Ge (germanium), O_i-C_Ge associate, at the measured lattice, charge 0, atom: Ge with 1 O at 1.77 Å, 1 C at 2.05 Å and 2 Ge at 2.49 Å, 1.8 Å from the defect by HSE06 ΔSCF on r²SCAN geometries (remark: such values missed their lab check; one k-point can split like atoms by about 0.3 eV; it made Ge-O's shifts about four times too small) => binding-energy shift of the Ge 2p photoemission peak from its position in the defect-free material 0.56 eV